Computed values

BaSr3Mg2 (space group P4/mmm)
functional: r²SCAN
cell volume per atom: 45 Å3/atom

La6Al3S14 (space group P3)
functional: r²SCAN
cell volume per atom: 24 Å3/atom

CrFe4Rh (space group F-43m)
functional: r²SCAN
cell volume per atom: 13 Å3/atom

Pd8SiSb2 (space group C2/m)
functional: r²SCAN
cell volume per atom: 16 Å3/atom

LaNiGa11 (space group C2/m)
functional: r²SCAN
cell volume per atom: 18 Å3/atom

LiAcCu2Sb2 (space group P-3m1)
functional: r²SCAN
cell volume per atom: 22 Å3/atom

ZrAu2Zn (space group Pmmn)
functional: r²SCAN
cell volume per atom: 18 Å3/atom

K3InBr6 (space group P21/c)
functional: r2SCAN+rVV10
cell volume per atom: 33 Å3/atom

Mg2Ir2Ge (space group C2/c)
functional: r²SCAN
cell volume per atom: 18 Å3/atom

Tc5Si3 (space group I4/mcm)
functional: r²SCAN
cell volume per atom: 13 Å3/atom

Sc2Ir2O7 (space group Fd-3m)
functional: r²SCAN
cell volume per atom: 11 Å3/atom

BaTcO4 (space group I41/a)
functional: r²SCAN
cell volume per atom: 17 Å3/atom

CePdCl6 (space group P-1)
functional: r2SCAN+rVV10
cell volume per atom: 26 Å3/atom

CeFeI6 (space group P-31m)
functional: r2SCAN+U+rVV10
cell volume per atom: 40 Å3/atom

K3Pd3As2 (space group R-3m)
functional: r2SCAN+rVV10
cell volume per atom: 24 Å3/atom

CsNaBi (space group P-1)
functional: r2SCAN+rVV10
cell volume per atom: 42 Å3/atom